Simulation summary

formula	symmetry	system	method	remark	initial-state Hf 4f core-level binding energy shift relative to the pristine crystal for an atom 3.7 Å from the defect center [eV]	initial-state Hf 4f core-level binding energy shift relative to the pristine crystal for an atom 4.4 Å from the defect center [eV]
monoclinic HfO2	P21/c	Ba on Hf's site next to Ta on Hf's site, charge -1	r2SCAN	such values missed their lab check, which had only other elements	-0.42	-0.09